Calculated properties

Task: estimate the r²SCAN result for CdBeGeTe4 (I-4, no. 82) (remark: without LO-TO splitting).
Answer: highest phonon wavenumber at q = 0 (without LO–TO splitting) 436 cm⁻¹

Q: What does r²SCAN give for TaSbAs (P1)?
A: The ρ_calc is 10.23 g cm⁻³, the average distance from each atom to its closest neighbor is 2.719 Å, the mean separation ⟨d⟩ between arsenic and its 5 closest neighbors is 2.781 Å and the mean separation ⟨d⟩ between antimony and its 5 closest neighbors is 2.839 Å.

Task: estimate the GGA-PBEsol result for intermetallic Mo2RuCu (Cmmm, no. 65).
Answer: lowest optical phonon frequency at Γ (imaginary shown as negative) 69.61 cm⁻¹, EPC constant λ 0.544 and electron mean free path λ (300 K) 5.797 nm

Task: estimate the r²SCAN result for Zn4Au4InMgBa2 (C2/m, no. 12).
Answer: volume per atom 23 Å³/atom

Task: estimate the HSE06+D3 result for Ca2AsPS6 (R3, no. 146) (under biaxial strain of +0.5% in the (0001) plane).
Answer: lowest optical phonon frequency at Γ (imaginary shown as negative) 35.18 cm⁻¹

Task: estimate the PBEsol+D3 result for Cu3AgCl4 (copper silver chloride) (I-42m, no. 121).
Answer: volume per atom 19 Å³/atom

Task: estimate the PET-OMat-S (machine-learned potential) result for MgZn3Se4 (magnesium zinc selenide) (R3m, no. 160) (constrained to the CdZn3Se4 lattice) (remark: without LO-TO splitting).
Answer: highest phonon wavenumber at q = 0 (without LO–TO splitting) 296 cm⁻¹

Task: estimate the WC result for vanadium diantimonide (I4/mcm, no. 140) (under biaxial strain of -3% in the (110) plane).
Answer: density of states within about 0.2 eV of the Fermi energy 0.795 states/eV per atom

Task: estimate the EAM (force field) result for Fe2CoNi5 (P2/m).
Answer: VRH shear modulus G 66.84 GPa, Young's modulus (Voigt–Reuss–Hill average) 176.0 GPa, maximum zone-centre vibrational frequency of the computational cell 311.5 cm⁻¹, ΔE_mix vs. P2/m Co3Ni5 and P2/m Fe3Ni5 -0.523 meV atom⁻¹, Voigt-Reuss-Hill Poisson ratio ν_VRH 0.317 and longitudinal sound speed in the polycrystalline material 5.360 km s⁻¹

Q: What does rSCAN give for KAuS3 (potassium gold sulfide) (C2/c, no. 15)?
A: The calculated minimum vertical band gap is 2.289 eV.

Q: What does HSE give for intermetallic Sr2RuGa (R3m, no. 160) (under 1.5 GPa) (remark: without LO-TO splitting)?
A: The highest phonon wavenumber at q = 0 (without LO–TO splitting) is 255 cm⁻¹.

Task: estimate the r2SCAN+D3(BJ)-ATM result for SrMgCuSi2 (strontium magnesium copper silicide) (I-4m2, no. 119) (constrained to the SrMgAuSi2 lattice).
Answer: calculated band gap 0.0 eV